Computed values

| crystal | symmetry | case | method | EA [eV] |
|---|---|---|---|---|
| GaNiO3 (110) surface | R-3, No. 148 | t_film = 8.0 Å | HSE03 | 7.2 |
| GaAlN2 (11-20) surface | P3m1, No. 156 | t_film = 4.7 Å | HSE06@PBE | 3.5 |
| GdScO3 | P21/m | (010) surface, 7.7 Å film | HSE12s | 1.1 |
| Cd2RaP2 (11-20) surface | P-3m1, No. 164 | t_film = 8.8 Å | r2SCAN | 2.9 |
| NaAg4Cl5 | I4/mmm | (100) surface, 3.9 Å film | r2SCAN | 3.8 |
| AgScTe2 (001) surface | P-421m, No. 113 | t_film = 18.2 Å | HISS+SOC | 4.0 |
| Ag2Se | Pnma | (010) surface, 4.8 Å film | HSE06 | 3.3 |
| Cu2BaTe2 (010) surface | Pnma, No. 62 | t_film = 6.6 Å | LDA | 2.9 |
| ZrSe2Br2 | P-1 | sheet, 2 layers | r2SCAN+D3(BJ) | 4.4 |
| ZnHgMg2Te4 (11-20) surface | P3m1, No. 156 | t_film = 6.7 Å | r2SCAN | 3.5 |
| magnesium difluoride (010) surface | Pbcn, No. 60 | t_film = 8.3 Å | HSE06 | 1.6 |
| GeSi5 (010) surface | P21/m, No. 11 | 7.7 Å thick hydrogen-passivated film | mBEEF | 3.5 |